harmonic transition-state theory on optB88-vdW//rev-vdW-DF2 predicts that the reaction Ir(CH2CHCHCH2)(Cp)* + O* → Ir(CH2CHCHCH2)* + cyclo[CH(O)CHCHCHCH]* on Ir(211) precovered with 7.7 O per nm² (1.82 nm² cell) (remark: the same calculation in rev-vdW-DF2 missed its lab check on clean surfaces' barriers; the path's real top is probably higher; only an estimate, as no saddle converged; may be too fast, as any rise to the separated fragments isn't counted) has a log10 of the forward rate constant in s⁻¹ at 200 °C, per site at unit coverages of -15.9, a log10 of the forward rate constant in s⁻¹ at 300 °C, per site at unit coverages of -10.7 and a log10 of the forward rate constant in s⁻¹ at 400 °C, per site at unit coverages of -7.0.
r²SCAN gives C on Ga's site with added H near the interface of Al2O3 on GaN(0001) (5.9 Å into the GaN from interface 1, the Ga face, (0001), of GaN against Al2O3) (remark: one site in one model; the passivant doesn't stay bonded at the defect; not checked against measurements) an Eb (>0 bound) vs. interstitial H at 5.1 Å in GaN, EF = E_VBM(GaN) of 1.60 eV and a H binding energy, interstitial reference 5.1 Å into the GaN (positive = bound), EF at the GaN midgap of 1.60 eV.
r²SCAN+rVV10 gives a shorted capacitor of tetragonal (P4mm) PbTiO3 (001) between SrO-ended SrRuO3(001) electrodes (17 cation planes thick, ending in TiO2, cubic perovskite SrRuO3 strained to fit the film, abrupt single-domain model, with Nb in place of all the outermost cations at its top interface, polarized away from the top interface, at the interface that the polarization points toward) (remark: not checked against measurements) a surface density of contacts between the film's Ti and the electrode's Sr of 26.6 per nm², a min. contact length (film Ti to electrode Sr) of 3.44 Å, a mean contact distance d(Ti_film–Sr_electrode) of 3.44 Å, a surface density of contacts between the film's Pb and the electrode's Sr of 6.6 per nm², a min. contact length (film Pb to electrode Sr) of 3.99 Å and a mean contact distance d(Pb_film–Sr_electrode) of 3.99 Å.
r²SCAN ΔSCF on r²SCAN+rVV10 geometries predicts that a surface Hf atom (bonded to 5 O, and to S of the adsorbate; 0.8 Å below the adsorbate-free surface's top heavy atom) beside intact adsorbed H2S on clean m-HfO2(001) (coverage 0.95 per nm²) (remark: its lab check passed, but had no case like this; the surface is metastable, as it has a lower form; at best metastable, as a reacted form is lower; less sure for a transition metal in a compound) has a Hf 4f7/2 relative binding energy (substrate line set to zero) of -0.01 eV, a ΔBE_initial(Hf 4f7/2) vs. substrate peak of -0.12 eV and a final-state term of ΔEB(Hf 4f7/2) relative to the substrate peak of 0.11 eV.
B3LYP-D4/C-PCM gives the third TS of the aqueous Zr(OH)3-OZr(OH)3 + HF reaction (Zr-O bond-breaking pathway, cluster model of ZrO2) (6 further explicit waters, etchant at 1 mol/L, a path on which the metal first binds the new group; at this point: 2 H transfers) a r(Zr–O_leaving) of 2.297 Å and a magnitude of the unstable-mode frequency of 694 cm⁻¹.
RPBE//r²SCAN+rVV10 gives the reaction O-H* + Zr(NEtMe)4 → O-Zr(NEtMe)3* + HNEtMe (first ligand exchange) on hydroxylated hexagonal La2O3(0001), with 10.0 OH per nm² (1.20 nm² cell) (remark: not checked against measurements) an E_ads before reaction (negative = bound) of 1.20 eV, an energy of reaction between isolated reactants and isolated products of -0.57 eV, a reaction energy ΔE, separated reactants → separated products, at the most favorable site found of -0.78 eV and a ΔE_rxn from the separated reactants to the adsorbed products, prior to desorption of 1.13 eV.
RPBE on rescaled r²SCAN geometries predicts that cleavage along a (100) plane doped with La at Cu sites in copper [No. 225] (3.92 La per nm² or 1 per 4 primitive cells of the plane, neutral cell, cut between atomic planes 1.79 Å apart) (remark: not checked against measurements) has a W_sep(with La) − W_sep(pure) per La atom for rigid cleavage of -1.10 eV, an ideal cleavage strength (rigid separation, estimated at the opening where the r2SCAN stress peaks) of 12.6 GPa and a relative change in peak traction compared with the pure crystal, estimated at the r2SCAN peak opening of -30.7 %.
r²SCAN gives Ni2Al3 [No. 164] (D513 structure, in shear on (11-20) along [0001], other stresses relaxed) (remark: the indices depend on the axes' setting, which may be turned 180° about c from the usual one) a length of the most stretched Al–Al bond at 17.5% shear strain of 3.014 Å, a length of the most stretched Al–Al bond at 19.2% shear strain of 3.080 Å and a length of the most stretched Al–Al bond at 21% shear strain of 3.199 Å.